Formula	Symmetry	Case	Method	Result
ThCr2Si2-type Pd2BaAs2	-	-	revPBE	DOS within ~0.2 eV of EF 0.461 states/eV per atom
Ag6TeSe5	P3m1	ε_[0001] = +1.5%, uniaxial	LDA	calculated E_gap 0.00 eV
ordered Ge0.5Si0.5O2	P2	ε_[001] = -1%, uniaxial	rigid-ion Morse (force field)	E_strained − E_unstrained 0.241 meV per atom; σ (uniaxial, tension positive) -0.519 GPa
PdPt3Ge4	Pm	+1.5% biaxial strain in the (010) plane	GGA-PBE	DOS within ~0.2 eV of EF 0.272 states/eV per atom; E_strained − E_unstrained 3.706 meV per atom; avg. in-plane stress (+ = tension) 2.349 GPa